DFT results

We ran GGA-PBEsol on RbTlHg<sub>2</sub>Sb<sub>2</sub> (P-3m1, #164) and found that its atomic volume is 33.0 Å³/atom.